Simulation summary

amorphous HfO2 with 6.7 OH/nm², tetrakis(dimethylamido)hafnium adsorbed on a full inhibitor layer of (dimethylamino)dimethyl(3,3,3-trifluoropropyl)silane (bound by SiMe2(C2H4CF3)(NMe2) + H* → SiC5H10F3* + C2H7N; 1.7 per nm²), supercell area of 1.19 nm² by transition-state theory on r²SCAN+rVV10 (remark: not checked against measurements; one patch of a glass that a learned potential made; with estimated vibrations) → Arrhenius activation energy for molecular desorption (250 °C) 0.68 eV, lg(A/s⁻¹) for desorption of the undissociated molecule, T = 250 °C 19.1, log10 of the rate coefficient for molecular desorption in s⁻¹ at 150 °C 10.9, log10 of the rate coefficient for molecular desorption in s⁻¹ at 250 °C 12.5